1. I-substituted H:Si(100)-(2×1) (0.8 I/nm² replacing H, originally one H per dimer atom), recoil ejection of I from the surface, outermost I atom with 1 I-Si bond to the surface, recoil along the outward surface normal, 1.18 nm² cell, 0 K: r2SCAN (remark: Bader's method divides the host's own bonds unreliably) mean Bader charge of the Si bonded to it (before the kick) 0.34 e